DFT results

NiAs-type zirconium monotelluride, (10-12) face by r2SCAN+rVV10 → workfunction 3.69 eV
NbAu2 (P6/mmm), (10-12) face by r²SCAN → workfunction 4.58 eV
GdNi4B (P6/mmm), (11-22) face by r²SCAN → workfunction 3.93 eV
IrVO5 (C2/c), (110) face by r²SCAN → workfunction 7.89 eV